r2SCAN run on NiMgN (110) surface (P4/mmm), 11.0 Å film finished: net moment = 0.27 μB per atom
HSE06 run on In4PAs3 (Pmn21), (010) surface, 17.1 Å film finished: computed smallest direct gap = 1.145 eV
HISS+SOC run on WN2 (10-11) surface (P6422), 11.9 Å film (remark: doubtful: it includes the strain energy of another functional's geometry) finished: surface energy = 1.81 J/m²
r2SCAN run on AuRhV3 (I4mm), rhodium-site silver, 1 in 5 finished: density of states within about 0.4 eV of the Fermi level = 0.831 states/eV per atom